{"compound": "Ba₂TiSnS₆", "space_group": "R-3", "method": "PBE0", "remark": "doubtful: it includes the strain energy of another functional's geometry", "mixing enthalpy with respect to R-3c BaSnS₃ and R-3c BaTiS₃ [meV/atom]": 24.26}